We ran DFT-PBE on the (110) surface of CoCuAl in F-43m (9.8 Å film) (remark: doubtful: the cells may differ in a second way, such as a distortion that only some of them made, so their differences needn't come from the stated change) and found that its WF is 4.22 eV.